r2SCAN run on cesium rubidium gallium sulfide (CsRb3Ga4S8) (C2, #5) finished: mean nearest-neighbour (NN) distance of cesium for a coordination number of 8 = 3.654 angstrom, mean nearest-neighbour (NN) distance of rubidium for a coordination number of 8 = 3.620 angstrom